The reaction O-[C3H9Si]* + HfCl4 → O-HfCl3* + [C3H9Si]Cl at a full inhibitor layer of (dimethylamino)trimethylsilane (bound by SiMe3(NMe2) + H* → SiC3H9* + C2H7N; 3.1 per nm²) on OH-covered m-HfO2(-111) (terminal hydroxyls: 2.3 nm⁻², bridging hydroxyls: 2.3 nm⁻²) (in-plane cell area 1.31 nm²) was studied in r2SCAN+rVV10 (remark: not checked against measurements; a higher saddle may lie on the way), where its transition-state energy (relative to the separated reactants) equals 2.02 eV and its activation barrier (from the adsorbed state) equals 2.36 eV.
Within rev-vdW-DF2//r2SCAN+rVV10, the reaction [C6H6N]* + ZrCl4 → Cl* + [C6H6N]ZrCl3* at a full inhibitor layer of aniline (bound by aniline → C6H6N* + ½ H2; 2.7 per nm²) on clean tungsten (110) surface (in-plane cell area 1.48 nm²) (remark: not checked against measurements; from a constrained structure, not a true saddle) is found to have a transition-state energy (relative to the separated reactants) of -0.64 eV.
The reaction Ru(acac)2(CO)2 → Ru(acac)(CO)2* + acac* (Ru(acac)2(CO)2 = bis(acetylacetonato)dicarbonylruthenium) at a full inhibitor layer of butanethiol (bound by BuSH → C4H9S* + ½ H2; 5.7 per nm²) on clean ruthenium (0001) surface (in-plane cell area 1.57 nm²) was studied in rev-vdW-DF2//r2SCAN+rVV10 (remark: not checked against measurements; a structure isn't fully relaxed; a surface atom is drawn up, over an unknown barrier; from a constrained structure, not a true saddle), where its transition-state energy (relative to the separated reactants) equals 7.63 eV, its activation barrier (from the adsorbed state) equals 8.15 eV and its shift of the transition-state energy by the inhibitor (inhibited less uninhibited surface, each at its best site) equals 10.36 eV.
The reaction Ru(EtCp)(dmpd) → C14H19Ru* + H* (by C-H scission; Ru(EtCp)(dmpd) = (2,4-dimethylpentadienyl)(ethylcyclopentadienyl)ruthenium) at a full inhibitor layer of 3-hexyne (bound by hexyne → C6H9* + ½ H2; 2.7 per nm²) on bare Cu(111) (1.48 nm² cell) was studied in r2SCAN+rVV10 (remark: not checked against measurements; an unconfirmed saddle; the inhibitors move aside, over an unknown barrier), where its transition-state energy (relative to the separated reactants) equals 1.22 eV, its activation barrier (from the adsorbed state) equals 1.87 eV and its shift of the transition-state energy by the inhibitor (inhibited less uninhibited surface, each at its best site) equals 1.30 eV.
The reaction CoCp(CO)2 → Co(C5H5)(CO)* + CO* (CoCp(CO)2 = dicarbonyl(cyclopentadienyl)cobalt) at a full inhibitor layer of acetylacetone (enol) (bound by Hacac → C5H7O2* + ½ H2; 2.7 per nm²) on bare Co(0001) (1.47 nm² cell) was studied in optB88-vdW//r2SCAN+rVV10 (remark: not checked against measurements; from a constrained structure, not a true saddle; the inhibitors move aside, over an unknown barrier; the top may be a constrained point on the way into the layer), where its transition-state energy (relative to the separated reactants) equals 0.80 eV and its shift of the transition-state energy by the inhibitor (inhibited less uninhibited surface, each at its best site) equals 3.14 eV.
The reaction Mo(CO)2(NO)* + H2 → MoH(CO)2(NO)* + H* (with that H on an atom that held the fragment) on amorphous WO3 with 4.1 OH per nm² (a model of tungsten's native oxide), carrying the product of O-H* + Mo(MeCp)(CO)2(NO) → O-Mo(CO)2(NO)* + MeCpH (in-plane cell area 1.46 nm²) was studied in rev-vdW-DF2//r2SCAN+rVV10 (remark: not checked against measurements; a lower path may exist; one patch of a glass that a learned potential made; the path was followed in a higher electronic state; the precursor's own reaction is doubtful), where its transition-state energy (relative to the separated reactants) equals 1.14 eV.
The reaction C2H5O* + H2O → EtOH + OH* at a full inhibitor layer of ethanol (bound by EtOH + OH* → C2H5O* + H2O; 5.7 per nm²) on model of the native oxide film on cobalt, wurtzite CoO(0001) with bridging OH at a surface density of 5.7 nm⁻² (in-plane cell area 1.40 nm²) was studied in HSE06-D3(BJ)//r2SCAN+rVV10 (remark: r2SCAN+rVV10 missed its lab check on layers' densities and losses; the reference surface relaxed to a lower form), where its transition-state energy (relative to the separated reactants) equals -0.16 eV, its reaction energy (from the separated reactants to the adsorbed products) equals -0.23 eV, its reaction energy (from the separated reactants to the separated products) equals 0.24 eV and its desorption energy of the gaseous product equals 0.47 eV.
The reaction [C6H5N]H* + TiBr4 → [C6H5N]TiBr3* + HBr at a full inhibitor layer of aniline (bound by aniline → C6H6N* + ½ H2; 4.5 per nm²), less one molecule per cell, on pristine (100) surface of TiN (in-plane cell area 1.78 nm²) was studied in rev-vdW-DF2//r2SCAN+rVV10 (remark: not checked against measurements; from a constrained structure, not a true saddle; the top may be a constrained point on the way into the layer), where its transition-state energy (relative to the separated reactants) equals 0.12 eV.
The reaction Si-H* + RuCp2 → Si-Ru(C5H5)* + CpH (RuCp2 = bis(cyclopentadienyl)ruthenium) on Si(110):H with one Si–H bond per top-layer atom (in-plane cell area 1.25 nm²) was studied in HSE06-D3(BJ)//r2SCAN+rVV10 with a ωB97M-V cluster correction (remark: r2SCAN+rVV10 missed its lab check on barriers), where its transition-state energy (relative to the separated reactants) equals 2.38 eV.
The reaction [C6H5O]* + MoCl5 → Cl* + [C6H5O]MoCl4 at a full inhibitor layer of phenol (bound by phenol → C6H5O* + H*; 1.7 per nm²), less one molecule per cell, on amorphous Si3N4 with surface densities of 4.3 NH2 and 4.3 NH per nm² (in-plane cell area 1.16 nm²) was studied in r2SCAN+rVV10 (remark: not checked against measurements; from a constrained structure, not a true saddle; its edge-sharing tetrahedra may be unusually reactive; one patch of a glass that a learned potential made; the slab has a lower form), where its transition-state energy (relative to the separated reactants) equals 0.90 eV.
The reaction Ru(EtCp)2 → Ru(EtCp)* + EtCp* (Ru(EtCp)2 = bis(ethylcyclopentadienyl)ruthenium) on clean rhodium (111) surface (in-plane cell area 0.99 nm²) was studied in optB88-vdW//r2SCAN+rVV10 (remark: r2SCAN+rVV10 missed its lab check on barriers; a higher saddle may lie on the way; crowded by its periodic images; its electronic state is in doubt; r2SCAN+rVV10's magnetism here may be an artefact), where its transition-state energy (relative to the separated reactants) equals -2.14 eV.
Within r2SCAN+rVV10, the reaction [C8H17O3P]H* + HfCl4 → [C8H17O3P]HfCl3* + HCl at a full inhibitor layer of octylphosphonic acid (bound by OctPO3H2 + OH* → PC8H18O3* + H2O; 4.1 per nm²), less one molecule per cell, on amorphous SiO2 with 4.1 OH/nm² (in-plane cell area 1.45 nm²) (remark: not checked against measurements; a higher saddle may lie on the way; from a constrained structure, not a true saddle; one patch of a glass that a learned potential made; the products lie above the transition state; the reference layer relaxed to a lower form; the slab has a lower form) is found to have a transition-state energy (relative to the separated reactants) of -0.33 eV.